We ran r2SCAN+rVV10 on N substituting for O (next to 2 Nb and 1 V) in VNbO4 (vanadium niobium oxide) (P2/c) (1 out of 16) and found that its net spin moment of the cell is 7 μB and its largest spin moment on one atom is 1.600 μB. When Ta substituting for Fe in FeGa3 intermetallic (P42/mnm) (1 out of 8) is calculated with optB88-vdW (remark: doubtful: the moment doesn't fit the electron count, so bands are partly filled on this k-mesh), the net spin moment of the cell is 0.631 μB and the largest spin moment on one atom is 0.330 μB. When Sn substituting for Nb in Mg2ScNbO6 (magnesium scandium niobium oxide) (R3) (1 out of 4) is calculated with hybrid DFT (HSE06), the net spin moment of the cell is 1 μB. When Si substituting for N (site 1 of 5) in Al2Ga2BN5 (Imm2) (x_Si = 10%) is calculated with DFT-PBEsol (remark: doubtful), the net spin moment of the cell is 0.248 μB and the largest spin moment on one atom is 0.084 μB. We ran hybrid DFT (HSE06) on Re substituting for vanadium in tetragonal scheelite VBiO4 (I41/a) (1 out of 4) (remark: doubtful) and found that its net spin moment of the cell is 0.498 μB and its largest spin moment on one atom is 0.140 μB. When Hg substituting for In in InAl6Sb7 (R3m) (1 in 4) is calculated with DFT-PBEsol (remark: doubtful: the moment doesn't fit the electron count, so bands are partly filled on this k-mesh), the net spin moment of the cell is 0.555 μB and the largest spin moment on one atom is 0.065 μB. We ran vdW-DF on a neutral vacancy on the Li sublattice in LiGaO2 (lithium gallium oxide) (I-42d) (supercell size: 32 atoms) and found that its net spin moment of the cell is 1 μB and its largest spin moment on one atom is 0.223 μB. When a neutral Ti vacancy (site 2 of 3) in HfTi3VN5 (Cm) (30-atom cell) is calculated with HISS (remark: doubtful: the cells may be in different spin or electronic states, so their differences needn't come from the stated change), the net spin moment of the cell is 4 μB.